Q: What does Boltzmann equation in r²SCAN+rVV10, with Hg's mass set to 112.4 give for CaHgSi (calcium mercury silicide) (F-43m, #216) (temperature: 300, mass of: Hg, mass: 112.4)?
A: The mean relative phonon linewidth at 300 K (BTE, r2SCAN, one element's mass changed) is 5.40 %, the share of κ_lat due to interband phonon tunnelling at 300 K (r2SCAN, Boltzmann equation, mass substitution on one element) is 5.40 %, the 4-phonon to total scattering rate ratio τ_4ph⁻¹/τ_tot⁻¹ for heat-carrying modes with one element's mass rescaled (phonon BTE, r2SCAN, 300 K) is 19.8 % and the phonon MFP at 50% κL accumulation at 300 K from the r2SCAN BTE with the atomic mass of one element modified is 19.3 nm.

Q: What does Boltzmann equation in r²SCAN, with Pb's mass set to 118.7 give for Ag3 As6 Ge3 Pb2 (I-43m, #217) (temperature: 300, mass of: Pb, mass: 118.7)?
A: The mean relative phonon linewidth at 300 K (BTE, r2SCAN, one element's mass changed) is 2.22 %.